Computed values

* 4H-SiC, complex of F at an interstitial site and a B atom occupying a Si lattice site, 4H polytype, charge -1, spin 1/2, on the quasi-cubic site of Si, about C1 symmetry, nucleus: B with 1 F at 1.39 Å and 3 C at 1.71 to 1.72 Å, part of the defect, 3.22 Å from the atom with the most spin: r²SCAN on HSE06 geometries (remark: this charge is never the stable one; in a test radical the isotropic part was over 25% off the all-electron value) a_iso(¹¹B) 5.52 MHz, ¹¹B anisotropic hyperfine constant b (A∥ = a + 2b) 2.69 MHz
* In-Ga-Zn oxide (amorphous, 1:3:2 metal atomic ratio), Ga atom (neighbours O at 1.82, 1.85 and 1.86 Å; nearest metal Ga at 3.04 Å; 1.83 Å from the defect) with the most spin in its sphere at an O vacancy with one H 3.6 Å away (charge 0; as H on metal; the missing O was bonded to 1 Ga and 3 Zn; the metals nearest to the vacant site are Zn at 1.4 Å, Ga at 1.8 Å, Ga at 3.2 Å, Zn at 3.4 Å and Ga at 3.6 Å): r2SCAN (remark: a learned potential made the glass; this form is never the stable one in HSE06) atomic s spin population ρ_s in the PAW sphere 0.083 electrons, p-orbital spin population in the atom's PAW sphere 0.103 electrons, on-site d spin population (PAW sphere) 0.007 electrons
* monoclinic Ga2O3, complex of a Zr atom occupying a Ga lattice site and a Ca atom occupying a Ga lattice site, charge +1, spin 1/2, on the Ga site with 6 O at a mean 2.00 Å and the Ga site with 6 O at a mean 2.00 Å, about C1 symmetry, nucleus: Ga with 4 O at 1.80 to 1.91 Å, 1.91 Å from the atom with the most spin: r²SCAN on HSE06 geometries (remark: the isotropic part lacks core polarization; in a test radical the isotropic part was over 25% off the all-electron value) Fermi contact term for ⁶⁹Ga -73.8 MHz, Ga-69 dipolar hyperfine constant A_dip (A∥ = A_iso + 2A_dip) 1.45 MHz
* ordered Mg0.5Zn0.5Se (P-4m2, No. 115), Sn atom occupying a Mg lattice site, chemically ordered alloy, growth conditions giving the lowest formation energy, Δμ(Sn) = 0 eV, Δμ(Mg) = -1.99 eV with respect to elemental Sn and Mg: r²SCAN+rVV10 with HSE06 band edges (remark: not checked against measurements) defect formation energy ΔH_D,q (q = +2, E_F = E_V) -1.79 eV, defect formation energy ΔH_D,q (q = +1, E_F = E_V) -0.42 eV, defect formation energy ΔH_D,q (q = 0, E_F = E_V) 1.36 eV, midgap formation energy 1.05 eV
* gas-phase reaction MoO2F2 + CH3CH(CH3)OH → MoO2(CH3CH(CH3)O)F + HF: ωB97M-V//ωB97X-D3(BJ) (remark: this method missed its lab check on transition metals' reaction enthalpies) ΔH_r(T = 298 K) -0.9 kJ/mol, Gibbs free energy of reaction at 100 °C and 1 bar 10.7 kJ/mol, Gibbs free energy of reaction at 200 °C and 1 bar 14.5 kJ/mol, Gibbs free energy of reaction at 300 °C and 1 bar 18.2 kJ/mol, Gibbs free energy of reaction at 400 °C and 1 bar 22.0 kJ/mol
* amorphous Ga-Zn mixed oxide with a molar Ga-to-Zn ratio of 1:1, Ga atom (bonded to 4 O; 3.77 Å from the defect) at an O vacancy (charge +2; the missing O was bonded to 2 Ga and 2 Zn; nearest metals Ga at 1.8 Å, Ga at 2.0 Å, Zn at 2.1 Å, Zn at 2.6 Å and Zn at 3.4 Å): HSE06 on r²SCAN geometries (remark: such values missed their lab check; a learned potential made the glass) ⁷¹Ga QCC (C_Q) 15.6 MHz
* cubic Y2O3, complex of a Si atom occupying an Y lattice site and a N atom occupying an O lattice site, charge +1, C1 symmetry, local vibrational mode: the 3rd highest of 5, shared by the defect's Si and N: HSE06 at r²SCAN's lattice (remark: its lab check passed, but had no case like this) harmonic wavenumber ν̃ 764 cm^-1
* Cl⁻ production by DEA to gas-phase MoCl5(NiPr2) with MoCl4(NiPr2) as the neutral fragment: PBE0-D3(BJ)//ωB97X-D3(BJ) (remark: not checked against measurements) E_th (thermochemical, 0 K) -2.49 eV